DFT results

Task: estimate the r²SCAN result for the (21-30) surface of SrCN2 (space group P63/mmc).
Answer: surface energy 0.64 J/m²